{"formula": "AuAgCuZn", "sg": "F-43m", "xc": "HSEsol", "calculated energy band gap [eV]": 0.00}
{"formula": "NiAs-type IrSn", "sg": "P63/mmc", "xc": "r²SCAN", "elastic-constant Debye temperature TD [K]": 269.1}
{"formula": "VNi₂Ga", "sg": "P4/mmm, no. 123", "xc": "DFT-LDA", "enthalpy of formation [eV per atom]": -0.30}
{"formula": "Fe₃Cu₃Sb₂As", "sg": "P-6, no. 174", "xc": "GGA-PBEsol", "remark": "not the ground state", "softest optical mode frequency at q = 0 (negative if unstable) [cm-1]": -25.93}
{"formula": "CuAl₅", "sg": "P2/m, no. 10", "xc": "r²SCAN", "avg. NN distance at the Cu site (12 neighbors) [Å]": 2.749}
{"formula": "Cd5BeS4Se2", "sg": "Pmm2", "xc": "BEEF-vdW", "hole effective mass mh* harmonically averaged over directions [m₀]": 0.321}
{"formula": "MoW₃", "sg": "P2/m, no. 10", "case": "in the unit cell of TiW₃", "xc": "r²SCAN", "total EPC strength λ": 0.290, "mean free path le of conduction electrons at 300 K [nm]": 17.01}
{"formula": "AgZnAsO₄", "sg": "I-4, no. 82", "xc": "HISS", "calculated Eg (direct) [eV]": 4.334}
{"formula": "ScAl2", "sg": "P63/mmc", "xc": "revTPSS", "DOS near EF (about ±0.4 eV) [states/eV per atom]": 0.588}
{"formula": "Zr₃TiS₈", "sg": "R-3m, no. 166", "xc": "HSE06+D3(BJ)", "calculated energy band gap [eV]": 1.28}
{"formula": "CaTlInCl₄", "sg": "Cm, no. 8", "xc": "optPBE-vdW", "mean atomic volume [Å³ per atom]": 30.2}
{"formula": "BeGaAlSe₄", "sg": "I-4, no. 82", "case": "+0.8% isotropic strain within the (001) plane", "xc": "B3LYP+SOC", "calculated Eg (direct) [eV]": 2.698, "E_strain [meV per atom]": 0.738, "average in-plane normal stress (+ tensile, − compressive) [GPa]": 0.614}
{"formula": "CsK2AsO4", "sg": "I-42m", "xc": "GGA-PBEsol", "softest optical mode frequency at q = 0 (negative if unstable) [cm-1]": 38.99, "average ε∞": 2.721, "zero-frequency electronic refractive index (directional average)": 1.650, "birefringence (ne − no)": 0.000}
{"formula": "Pb4SnS5", "sg": "C2/m", "xc": "PET-MAD-S 1.6 (machine-learned potential)", "remark": "without LO-TO splitting", "highest phonon wavenumber at q = 0 (without LO–TO splitting) [cm-1]": 221}
{"formula": "silicon carbide", "sg": "Cmmm, no. 65", "case": "+1.6% isotropic strain within the (001) plane", "xc": "GFN1-xTB (tight binding)", "E_strain [meV per atom]": 5.698, "average in-plane normal stress (+ tensile, − compressive) [GPa]": 3.674}
{"formula": "MgScCuSn", "sg": "F-43m", "case": "on the lattice of MgScPdSn", "xc": "HSE", "remark": "doubtful", "DOS near EF (about ±0.2 eV) [states/eV per atom]": 0.338, "average vF [10⁵ m/s]": 4.772}
{"formula": "Zr₂Te₃SeCl₄", "sg": "Cm, no. 8", "xc": "GGA-PBEsol", "remark": "doubtful: it relaxed to a cell whose proportions differ from the given one's by over 8%", "softest optical mode frequency at q = 0 (negative if unstable) [cm-1]": 57.77}
{"formula": "MgLaAu₂Zn₂", "sg": "P-3m1, no. 164", "xc": "HSE", "DOS near EF (about ±0.2 eV) [states/eV per atom]": 0.509}
{"formula": "Ba₃Mg₅Ge₄", "sg": "P-43m, no. 215", "xc": "DFT-LDA", "highest phonon frequency at q = 0 for the cell used in the calculation [cm-1]": 223.6}
{"formula": "HfIr₂", "sg": "Cmmm, no. 65", "xc": "GGA-PBEsol", "elastic-constant Debye temperature TD [K]": 344.0}
{"formula": "Hf₂RhZn", "sg": "P4/mmm, no. 123", "xc": "DFT-LDA", "DOS near EF (about ±0.2 eV) [states/eV per atom]": 0.585, "average vF [10⁵ m/s]": 4.235}
{"formula": "In₄GaAsSb₄", "sg": "R3m, no. 160", "xc": "GGA-PBEsol", "mean atomic volume [Å³ per atom]": 32.1}
{"formula": "Ba₂MgCrO₆", "sg": "Fm-3m, no. 225", "xc": "PET-MAD-S 1.6 (machine-learned potential)", "softest optical mode frequency at q = 0 (negative if unstable) [cm-1]": 133.8}
{"formula": "ZrIr₂Co", "sg": "C2/m, no. 12", "xc": "HISS", "mean atomic volume [Å³ per atom]": 14.3}
{"formula": "AgAl₇", "sg": "Fm-3m, no. 225", "xc": "GGA-PBEsol", "compression modulus [GPa]": 87}
{"formula": "L10 TaIr", "case": "uniaxial strain ∥ [100]: +1%", "xc": "HSE", "remark": "without LO-TO splitting", "highest phonon wavenumber at q = 0 (without LO–TO splitting) [cm-1]": 177}
{"formula": "indium bismuthide", "sg": "P4/nmm, no. 129", "case": "+0.8% isotropic strain within the (001) plane", "xc": "r²SCAN", "remark": "doubtful: it relaxed to a cell whose proportions differ from the given one's by over 8%", "DOS near EF (about ±0.2 eV) [states/eV per atom]": 0.261, "average vF [10⁵ m/s]": 6.599, "E_strain [meV per atom]": 0.471, "average in-plane normal stress (+ tensile, − compressive) [GPa]": 0.270}
{"formula": "ZrSn₃S₇Se", "sg": "P3m1, no. 156", "case": "+2.25% shear deformation between [11-20] and [1-100]", "xc": "PET-MAD-S 1.6+D3(BJ) (machine-learned potential)", "softest optical mode frequency at q = 0 (negative if unstable) [cm-1]": 19.27}
{"formula": "CsPbBiBr6", "sg": "P312", "xc": "GGA-PBEsol", "compression modulus [GPa]": 9}
{"formula": "Zn₂CdSe₃", "sg": "I2₁2₁2₁, no. 24", "xc": "Stillinger-Weber (force field)", "alloy formation enthalpy from the P6222 parent compounds ZnSe and CdSe [meV per atom]": 15.70}
{"formula": "BaEu₄Cd", "sg": "P4/mmm, no. 123", "xc": "GGA-PBEsol", "softest optical mode frequency at q = 0 (negative if unstable) [cm-1]": 37.07}
{"formula": "SrAgSn", "sg": "P6₃/mmc, no. 194", "xc": "MACE-MPA-0 (machine-learned potential)", "compression modulus [GPa]": 32}